Within transition-state theory with Eckart tunneling on ωB97M-V//ωB97X-D3(BJ), the gas-phase proton-transfer reaction SiCl2(OCH3)2 + CH3OH → SiCl(OCH3)3 + HCl (remark: this method missed its lab check on rates; part of the path wasn't followed, so the barrier may be higher) is found to have a log10 of the per-collision reaction probability at 100 °C in the high-pressure limit of -14.0, a log10 of the per-collision reaction probability at 200 °C in the high-pressure limit of -12.3, a log10 of the per-collision reaction probability at 300 °C in the high-pressure limit of -11.1 and a log10 of the per-collision reaction probability at 400 °C in the high-pressure limit of -10.2. Within harmonic transition-state theory on optB88-vdW//rev-vdW-DF2, Mo(CH2CHCHCH2)2(a) → Mo(CH2CHCHCH2)(a) + CH2CHCHCH2(a) on the molybdenum (110) surface (remark: the same calculation in rev-vdW-DF2 missed its lab check on barriers; the barrier may be too low, as DFT didn't follow the whole path; the barrier may be far too high, as the path may not begin at the reactant's lowest pose) is found to have a log10 of the forward rate constant in s⁻¹ at 200 °C of 4.8, a log10 of the forward rate constant in s⁻¹ at 300 °C of 6.2, a log10 of the forward rate constant in s⁻¹ at 400 °C of 7.2 and a log10 of the reverse rate coefficient in s⁻¹ per surface site at 300 °C, for unit coverages of the reacting species of 5.7. Within TASK on r²SCAN geometries, GaAlAs2 in the P-4m2 structure with 6.25% substitution of Ga by Cd (6.8×10²⁰ cm⁻³) (atomically ordered alloy, neutral dopants on a regular lattice, r2SCAN cell of the dopant-free crystal, SOC off) (remark: not checked against measurements) is found to have a valence band maximum relative to the Fermi level in the undoped crystal with the same hole density and a uniform neutralising background of 0.192 eV. gaseous Ru(CH3N(CH3)NH)Cl3 was studied in r²SCAN-D4//ωB97X-D3(BJ) (remark: a ground state's spin is unsure), where its ΔEST (triplet minus singlet) equals -11.5 kJ mol⁻¹. Within DFT-HSE06, Ir on In's site in wurtzite InN [P63mc] is found to have a shortest Ir–N bond length, q = +2 of 1.93 Å and a Δr(Ir) from the lattice site, q = +2 of 0.05 Å. The reaction C3H8(g) → CH(CH3)2* + H* (dissociative adsorption; CH(CH3)2 goes to the Al atom and H to the N atom) at two bonded surface atoms (bare Al and bare N) on clean (11-20) surface of AlN (simulation box cross-sectional area: 1.07 nm2) was studied in RPBE//r²SCAN+rVV10 (remark: not checked against measurements), where its adsorption energy prior to reaction (negative values indicate binding) equals 0.20 eV and its ΔE_rxn (separated reactants → product) equals 0.22 eV. antipolar orthorhombic (Pbca) HfO2 with Er on 6.25% of the cation sites and compensating vacancies on 1.56% of the O sites (clamped to the polar phase's (111) plane at +2% biaxial strain, in its own lowest orientation, one quasi-random Hf30Er2O63 cell) was studied in r²SCAN+rVV10, where its cell volume normalized per cation site equals 34.13 Å3 and its average in-plane stress (positive = tensile, negative = compressive) equals 7.5 GPa. Platinum replacing germanium in Ge4Se3S [P-1] (at the 2i position of the ordered alloy, a site surrounded by 1 S and 2 Se atoms at 2.53 Å on average) was studied in r²SCAN+rVV10 (remark: the spin is unsure), where its unpaired electron number in the q = +1 state equals 1, its unpaired electron number in the q = 0 state equals 0.0, its unpaired electron number in the q = -2 state equals 0.0 and its μ_Pt in the PAW sphere at defect charge state q = +1 equals 0.29 μ_B. Within ωB97X-D3(BJ), the gas-phase proton-transfer reaction W(CH3)4(OH)2 + H2O → W(CH3)3(OH)3 + CH4 is found to have a ΔS‡(298 K, 1 bar) relative to separated reactants on the singlet surface of -162.4 J/(mol K) and a ZPE(TS) − ΣZPE(isolated reactants) for the singlet path of 0.5 kJ mol⁻¹. rearranged fluorinated wurtzite ZnO(10-10) with surface F, after HF adsorption to a coverage of 6.0 nm⁻² (periodic surface cell, 1.34 nm² in area) was studied in rev-vdW-DF2//r²SCAN+rVV10 (remark: a rebuilt layer, which a real surface needn't reach), where its ΔE_vac vs. the unmodified surface (referenced to the potential deep in the slab) equals -0.55 eV. Within r²SCAN+rVV10, the band of the bend of OH bonded to Si (mixed with the Si-O stretch of OH bonded to Si; the lower in wavenumber of 2 such; one mode per cell) at the reacting site before the step O-HfCl3* + NH3 → O-HfCl2(NH2)* + HCl (earlier: HfCl4 binds at O-H and loses Cl as HCl) on OH-terminated α-cristobalite SiO2(101) with 4.9 single Si-OH groups per nm² (computational cell 1.6 nm² in area) (remark: such values missed their lab check in r2SCAN+rVV10) is found to have a ν̃_harm of 874 cm⁻¹. Within ωB97M-V/SMD//B3LYP-D4 with no outer waters, [Cu(C8H4O4)(H2O)5] in water (octahedral, doublet, ligand bound by 1 carboxyl O; ligand, in any protonation state: phthalate) is found to have a Wiberg index of the copper–carboxyl oxygen bond of 0.24, a lowest Cu–OH2 Wiberg bond index of 0.07 and a maximum Cu–OH₂ Wiberg bond index of 0.18.